Computed values

PbTi2O5 (space group Pmmn)
functional: evGW@r2SCAN
theoretical E_gap: 5.2 eV

CaAgI2Br (space group C2)
functional: PBEsol+D3(BJ)
conduction-band effective mass: 0.28 m_0

MgCd3S3Se (space group Cm)
functional: GGA-PBEsol
theoretical E_gap: 1.2 eV

CaHgNi4 (space group F-43m)
functional: PET-OMat-S (machine-learned potential)
minimum optical phonon frequency ω_min at the Γ point (imaginary modes negative): 93.44 cm-1